First-principles data

Crystal	Symmetry	Case	Theory	Result
Pd6Bi5AsSb2	P1	close pair	rev-vdW-DF2	average DOS within approximately ±0.4 eV of the Fermi level 0.440 states/eV per atom
Cl3 K2 Tl1	#71	(001)-oriented surface, 20.0 Å thick film	HISS	ionisation energy 6.0 eV
InAlAsSb	Pmn21	neutral As vacancy, 32-atom cell	HSE06 hybrid DFT	calculated largest eigenvalue gap in the neighborhood of the Fermi level 0.379 eV; calculated energy separation between the highest filled and lowest empty states 0.000 eV
Ti3GaC	Cmmm	neutral Ti interstitial, 30-atom cell	r2SCAN meta-GGA	displacement d_max of the most displaced host atom 0.988 Å